DFT results

Calculations on osmium at the magnesium position in rock-salt MgO (charge +2, spin 1, about D4h symmetry, nucleus: O with 6 Mg at 2.05 to 2.13 Å, 4.68 Å from the atom with the most spin, mean of 16 alike) with r2SCAN on HSE06 geometries yield a quadrupole coupling eQVzz/h of ¹⁷O of -0.23 MHz and a net spin on the atom (in its Voronoi cell) of 0.001 electrons.
Calculations on chromium at the germanium position in zinc-blende Ge0.5Si0.5 (ordered model, charge -1, 3 unpaired electrons) with r2SCAN + T-matrix (remark: not checked against measurements; leaves out scattering by the defect's spin or reorientation; rough, as its electronic state depends on the k-points; the real, disordered material conducts heat much less well) yield a lowest resonant phonon-scattering frequency (sharp or broad, from the scattering phase shifts) of 1.1 THz.